First-principles data

With HSEsol, we obtain for a sulfur substitutional on bromine in hexagonal YHBrI (P6₃mc, #186) (substituted fraction x = 1/8) (remark: doubtful: the run may have ended in a false, metastable or unconverged electronic or spin state) a calculated largest energy gap near the Fermi level of 3.663 eV, a calculated HOMO-LUMO energy gap ΔEHL of 0.000 eV, a total magnetization of the cell of 0.500 μB and a largest atomic spin magnetic moment of 0.094 μB.
With HISS, we obtain for a neutral Te-on-Cd antisite (site 7 of 7) in Cd7ZnSe5Te3 (P3m1) (48-atom cell) a calculated largest energy gap near the Fermi level of 1.329 eV and a calculated HOMO-LUMO energy gap ΔEHL of 1.329 eV.
With DD-RSH-CAM, we obtain for orthorhombic ordered CdS₀.₆₂₅Se₀.₁₂₅Te₀.₂₅ (Pmm2, #25) a calculated largest energy gap near the Fermi level of 1.712 eV and a calculated HOMO-LUMO energy gap ΔEHL of 1.712 eV.
With HSE06 hybrid DFT, we obtain for a neutral Te vacancy (site 3 of 3) in Hg4ZnSe2Te3 (Cm) (30-atom cell) a calculated largest energy gap near the Fermi level of 0.299 eV and a calculated HOMO-LUMO energy gap ΔEHL of 0.299 eV.
Calculations on a sheet of WSTe with DFT-LDA yield a calculated largest energy gap near the Fermi level of 1.183 eV and a calculated HOMO-LUMO energy gap ΔEHL of 1.183 eV.
With M11, we obtain for Ga2STe2 (Imm2) a calculated largest energy gap near the Fermi level of 6.744 eV and a calculated HOMO-LUMO energy gap ΔEHL of 6.744 eV.
Calculations on a silicon substitutional on phosphorus (site 2 of 2) in orthorhombic GaAl₆P₄As₃ (Imm2, #44) (substituted fraction x = 1/8) with PBE0-1/3 yield a calculated largest energy gap near the Fermi level of 1.583 eV and a calculated HOMO-LUMO energy gap ΔEHL of 0.000 eV.
With HSE06 hybrid DFT, we obtain for a tin substitutional on tantalum (site 2 of 2) in orthorhombic Ta₃N₅ (tantalum(V) nitride) (Cmcm, #63) (substituted fraction x = 1/18) a calculated largest energy gap near the Fermi level of 2.294 eV and a calculated HOMO-LUMO energy gap ΔEHL of 0.000 eV.
With DFT-LDA, we obtain for orthorhombic ordered In₀.₂₅Ga₀.₂₅Al₀.₅P (P222₁, #17) a calculated largest energy gap near the Fermi level of 1.383 eV and a calculated HOMO-LUMO energy gap ΔEHL of 1.383 eV.
Calculations on Pb4S3Te (Pm) with HSE06 hybrid DFT yield a calculated largest energy gap near the Fermi level of 0.824 eV and a calculated HOMO-LUMO energy gap ΔEHL of 0.824 eV.
With r2SCAN+rVV10, we obtain for a neutral Sn vacancy in Ba3MnSn2O9 (P-3m1) (30-atom cell) a calculated largest energy gap near the Fermi level of 0.319 eV and a calculated HOMO-LUMO energy gap ΔEHL of 0.000 eV.
With r2SCAN meta-GGA, we obtain for Pt substituting for Ag (4-fold site) in Ag2SiS3 (P21/c) (1 in 8) a calculated largest energy gap near the Fermi level of 1.071 eV and a calculated HOMO-LUMO energy gap ΔEHL of 0.254 eV.
With RS-DDH, we obtain for an indium substitutional on gallium in tetragonal MgGa₂SiN₄ (I-42m, #121) (substituted fraction x = 1/10) a calculated largest energy gap near the Fermi level of 4.365 eV and a calculated HOMO-LUMO energy gap ΔEHL of 4.365 eV.
Calculations on a zinc substitutional on copper in tetragonal CuAlSe₂ (copper aluminum diselenide) (P4₂/m, #84) (substituted fraction x = 1/8) with LC-ωPBE (remark: doubtful: the cell's symmetry or starting geometry may have kept it from a lower structure) yield a calculated largest energy gap near the Fermi level of 5.552 eV and a calculated HOMO-LUMO energy gap ΔEHL of 5.552 eV. Experimentally, undoped CuAlSe2 (chalcopyrite, I-42d) has a band gap of 2.65 eV (110 K).
Calculations on rhombohedral CaMg₃C₄O₁₂ (R32, #155) with HSE06 hybrid DFT yield a calculated largest energy gap near the Fermi level of 7.047 eV and a calculated HOMO-LUMO energy gap ΔEHL of 7.047 eV.
Calculations on hexagonal SrAl₂P₂ (P6₃/mmc, #194) with r2SCAN0 yield a calculated largest energy gap near the Fermi level of 1.460 eV and a calculated HOMO-LUMO energy gap ΔEHL of 1.460 eV.
Calculations on neutral hafnium on the tin site in rhombohedral Mg₂HfSnO₆ (R3, #146) (supercell of 40 atoms) with RS-DDH yield a calculated largest energy gap near the Fermi level of 6.750 eV and a calculated HOMO-LUMO energy gap ΔEHL of 6.750 eV.
Calculations on an iron substitutional on sulfur (site 1 of 3) in monoclinic ZrS₃ (zirconium trisulfide) (P2₁/m, #11) (8.33% Fe doping) with HSE06 hybrid DFT yield a calculated largest energy gap near the Fermi level of 1.264 eV, a calculated HOMO-LUMO energy gap ΔEHL of 1.264 eV, a total magnetization of the cell of 2 μB and a largest atomic spin magnetic moment of 2.816 μB. When undoped ZrS3 (ZrSe3 type, P21/m) is measured, the optical gap is 2.2 eV (optical absorption).
With r2SCAN meta-GGA, we obtain for a zinc substitutional on cadmium (site 3 of 4) in monoclinic Cd₄Hg₃Te₇ (C2, #5) (substituted fraction x = 1/8) a calculated largest energy gap near the Fermi level of 0.374 eV and a calculated HOMO-LUMO energy gap ΔEHL of 0.374 eV.
With rVV10, we obtain for neutral antimony on the silver site in rhombohedral FrRb₂Ag₃Sb₂ (R-3m, #166) (supercell of 32 atoms) (remark: doubtful: the moment doesn't fit the electron count, so bands are partly filled on this k-mesh) a calculated largest energy gap near the Fermi level of 0.489 eV and a calculated HOMO-LUMO energy gap ΔEHL of 0.000 eV.
With r2SCAN meta-GGA, we obtain for a tantalum substitutional on vanadium (4-fold site) in tetragonal Sc₂VO₅ (I-4, #82) (substituted fraction x = 1/5) a calculated largest energy gap near the Fermi level of 1.839 eV and a calculated HOMO-LUMO energy gap ΔEHL of 0.157 eV.
Calculations on tetragonal ordered LiTa₀.₅Nb₀.₅O₃ (P4mm, #99) with r2SCAN+D3(BJ)-ATM yield a calculated largest energy gap near the Fermi level of 2.549 eV and a calculated HOMO-LUMO energy gap ΔEHL of 2.549 eV.
With DFT (PBEsol), we obtain for Si substituting for As (site 4 of 4) in Al2PAs (P1) (1 in 8) (remark: doubtful: it relaxed to a cell whose proportions differ from the given one's by over 8%) a calculated largest energy gap near the Fermi level of 1.000 eV and a calculated HOMO-LUMO energy gap ΔEHL of 0.000 eV.
Calculations on a neutral selenium-site vacancy (site 1 of 5) in monoclinic Pb₇SSe₅Te (Cm, #8) (supercell of 42 atoms) with r2SCANh yield a calculated largest energy gap near the Fermi level of 0.844 eV and a calculated HOMO-LUMO energy gap ΔEHL of 0.844 eV.
With vdW-DF2, we obtain for cubic Cs₂SeCl₆ (cesium hexachloroselenate) (Fm-3m, #225) a calculated largest energy gap near the Fermi level of 2.612 eV and a calculated HOMO-LUMO energy gap ΔEHL of 2.612 eV.
With HSE06 hybrid DFT, we obtain for monoclinic Ag₂CdSiS₂Se₂ (C2, #5) a calculated largest energy gap near the Fermi level of 1.711 eV and a calculated HOMO-LUMO energy gap ΔEHL of 1.711 eV.
Calculations on a selenium substitutional on oxygen (site 2 of 3) in thortveitite-type scandium pyrogermanate (C2/m, #12) (substituted fraction x = 1/21) with TASK yield a calculated largest energy gap near the Fermi level of 4.489 eV and a calculated HOMO-LUMO energy gap ΔEHL of 4.489 eV.
With DSH, we obtain for orthorhombic Mg₂InSbN₄ (Pmn2₁, #31) a calculated largest energy gap near the Fermi level of 2.711 eV and a calculated HOMO-LUMO energy gap ΔEHL of 2.711 eV.
Calculations on a silicon substitutional on selenium in wurtzite cadmium selenide (P6₃mc, #186) (substituted fraction x = 1/18) with HSE06 hybrid DFT (remark: doubtful) yield a calculated largest energy gap near the Fermi level of 0.615 eV and a calculated HOMO-LUMO energy gap ΔEHL of 0.615 eV. As measured, undoped CdSe (hexagonal, P63mc) has a band gap of 1.74 eV.
With PBE0-1/3, we obtain for a neutral Se interstitial in MnCr2Se4 (P-1) (28-atom cell) a calculated largest energy gap near the Fermi level of 1.479 eV, a calculated HOMO-LUMO energy gap ΔEHL of 1.479 eV, a total magnetization of the cell of 0.000 μB and a largest atomic spin magnetic moment of 4.451 μB.
With AM05, we obtain for monoclinic ordered ZnS₀.₃₇₅Se₀.₂₅Te₀.₃₇₅ (Pm, #6) a calculated largest energy gap near the Fermi level of 0.863 eV and a calculated HOMO-LUMO energy gap ΔEHL of 0.863 eV.
With DD-r2SCANH, we obtain for monoclinic Y₃Sc₂InN₆ (Cm, #8) a calculated largest energy gap near the Fermi level of 1.728 eV and a calculated HOMO-LUMO energy gap ΔEHL of 1.728 eV.